Computed values

formula; case; theory; remark; result
gaseous NbO(OMe)⁻; quartet, anion of: methoxooxoniobium; ωB97X-D3(BJ); a ground state's spin is unsure; "zero-point energy 1.168 eV; lowest harmonic wavenumber 63 cm-1; highest harmonic wavenumber 2995 cm-1"
gaseous CH2Br2; name: dibromomethane; ωB97X-D3(BJ); -; "zero-point energy 0.781 eV; lowest harmonic wavenumber 176 cm-1; highest harmonic wavenumber 3248 cm-1"
gaseous Hf(NMe2)(OEt); name: (dimethylamido)(ethoxo)hafnium; ωB97X-D3(BJ); -; zero-point energy 4.145 eV
gaseous SnCl2(py); name: dichloro(pyridine)tin; ωB97X-D3(BJ); -; zero-point energy 2.553 eV
gaseous Rh(CO)(N2)⁻; singlet, anion of: carbonyl(dinitrogen)rhodium; ωB97X-D3(BJ); -; "zero-point energy 0.409 eV; lowest harmonic wavenumber 57 cm-1; highest harmonic wavenumber 2254 cm-1"
gaseous VOBr2⁺; singlet, cation of: dibromooxovanadium; ωB97X-D3(BJ); -; zero-point energy 0.162 eV
gaseous SiCl2⁺; doublet, cation of: silicon dichloride; ωB97X-D3(BJ); -; zero-point energy 0.092 eV
gaseous SnH(NMe2); name: (dimethylamido)hydridotin; ωB97X-D3(BJ); -; zero-point energy 2.405 eV
gaseous Re(OH)⁻; sextet, anion of: hydroxorhenium; ωB97X-D3(BJ); -; zero-point energy 0.302 eV
gaseous SiClBr2⁺; singlet, cation of: dibromochlorosilyl radical; ωB97X-D3(BJ); -; zero-point energy 0.136 eV
gaseous ZrH2Cl; name: chlorodihydridozirconium; ωB97X-D3(BJ); a structure keeps a stray imaginary mode; zero-point energy 0.289 eV
gaseous PCl5; name: phosphorus pentachloride; ωB97X-D3(BJ); -; "zero-point energy 0.251 eV; lowest harmonic wavenumber 95 cm-1; highest harmonic wavenumber 614 cm-1"
gaseous MoF; name: molybdenum monofluoride; ωB97X-D3(BJ); -; "zero-point energy 0.039 eV; harmonic wavenumber 623 cm-1"
gaseous VO(OiPr)3⁺; doublet, cation of: triisopropoxooxovanadium; ωB97X-D3(BJ); -; zero-point energy 8.151 eV
gaseous Nb(NtBu)Br2⁻; triplet, anion of: dibromo(tert-butylimido)niobium; ωB97X-D3(BJ); -; zero-point energy 3.471 eV
gaseous HfF4(NH3)⁻; doublet, in loosely held pieces, anion of: amminetetrafluorohafnium; ωB97X-D3(BJ); the ion is at best metastable; zero-point energy 1.172 eV
gaseous Ni(CO)3(NCMe); name: (acetonitrile)tricarbonylnickel; ωB97X-D3(BJ); -; zero-point energy 1.933 eV
gaseous Sn(OAc)⁻; triplet, rearranged, anion of: (acetato)tin; ωB97X-D3(BJ); -; "zero-point energy 1.366 eV; lowest harmonic wavenumber 44 cm-1; highest harmonic wavenumber 3159 cm-1"
gaseous AsOI⁺; doublet, cation of: iodooxoarsenic; ωB97X-D3(BJ); -; zero-point energy 0.089 eV
gaseous NHBr2⁺; doublet, cation of: dibromoamine; ωB97X-D3(BJ); -; zero-point energy 0.427 eV